formula	space group	case	functional	strain energy [meV atom⁻¹]	average in-plane normal stress (+ tensile, − compressive) [GPa]
CdMgSTe	R3m, No. 160	(0001) in-plane biaxial strain of -1%	r2SCAN meta-GGA	1.716	-0.879